Simulation summary

Q: What does r²SCAN-D4//ωB97X-D3(BJ) give for the product complex of the gas-phase ligand exchange Ru(C2H5)Cp(CO)2 + AlH3 → RuHCp(CO)2 + AlH2(C2H5) (total electron spin 0) (remark: not checked against measurements)?
A: The enthalpy relative to the separated reactants at 298 K is -115.3 kJ/mol.